With GGA-PBEsol, we obtain for the (11-20) surface plane of Ru3Ir (P-6m2) (4.0 Å thick) a surface energy per unit area of 3.62 J m⁻².
Calculations on the (11-20) surface of Zr3Ta2AlC2 (P3m1) (4.7 Å film) with HSE (remark: doubtful: it includes the strain energy of another functional's geometry) yield a surface energy per unit area of 2.43 J m⁻².
With SG4, we obtain for the (110) surface plane of Y3PdZn2 (P4/mmm) (7.5 Å thick) (remark: doubtful: it includes the strain energy of another functional's geometry) a surface energy per unit area of 1.26 J m⁻².
With r²SCAN, we obtain for the (110) surface plane of MgZrPdAg (F-43m) (4.6 Å thick) a surface energy per unit area of 1.31 J m⁻².